{"formula": "Ba₃Al₂Ge₃", "sg": "Cmcm, #63", "xc": "DFT (r2SCAN)", "interband part of Im ε(ω) at a photon energy of 0.5 eV": 16, "interband part of Im ε(ω) at a photon energy of 0.75 eV": 10, "interband part of Im ε(ω) at a photon energy of 1 eV": 11, "interband part of Im ε(ω) at a photon energy of 1.25 eV": 15, "interband part of Im ε(ω) at a photon energy of 1.5 eV": 17, "interband part of Im ε(ω) at a photon energy of 2 eV": 19}